Compound; Symmetry; Case; Functional; Result
HgICl; Pmmn; -; r2SCAN+D4; net moment 0.00 μB per atom
LiInI; P-1; wavelength: 570, thickness: 10; r2SCAN+rVV10; "yellowness b* 1; chroma C* 3; share of sunlight that a flat surface absorbs 40 %; transmittance of daylight through a film 10 nm thick 67 %; width of the hyperbolic range of photon energy 2.91 eV; contrast of the reflectance between polarisations at 570 nm 42 points"